r²SCAN run on NiPtCoMn (Imma) finished: net spin moment = 1.60 Bohr magnetons per atom
WC run on MnBi (P63/mmc), (10-10) surface, 7.5 Å film finished: net spin moment = 1.83 Bohr magnetons per atom
PBE+D3(BJ) run on SnVS2Se2 (Pm), isolated sheet, number of layers: 2 finished: net spin moment = 0.13 Bohr magnetons per atom
GGA-PBEsol run on MnSb (P6_3/mmc), (11-20)-oriented surface, 6.0 Å thick film finished: net spin moment = 1.67 Bohr magnetons per atom
WC run on fcc Co finished: net spin moment = 1.63 Bohr magnetons per atom; vs experiment: saturation moment per atom 1.7 μB (close-packed cubic)
LDA run on NiCo2 (P-3m1), (0001)-oriented surface, 12.0 Å thick film finished: net spin moment = 1.33 Bohr magnetons per atom
HSE03 run on V2Sn2S6TeSe (P3m1) finished: net spin moment = 0.21 Bohr magnetons per atom
r²SCAN run on Al2NiFe (Fm-3m) finished: net spin moment = 0.20 Bohr magnetons per atom
BLYP run on PtNi, film with its surfaces parallel to the (100) planes, roughly 9 Å in thickness, a {111} face of the cubic parent, outermost platinum substituted with palladium finished: net spin moment = 0.54 Bohr magnetons per atom
GGA-PBE run on L10 PtFe (P4/mmm), (101)-oriented surface, 8.7 Å thick film finished: net spin moment = 1.66 Bohr magnetons per atom
GGA-PBE run on CoFe, (010) film, about 10 Å thick ({110} on the underlying cubic axes), with Ti for the outermost Fe finished: net spin moment = 1.33 Bohr magnetons per atom
LDA run on MnCoAs2 (Pmn2_1), (100)-oriented surface, 5.2 Å thick film finished: net spin moment = 0.78 Bohr magnetons per atom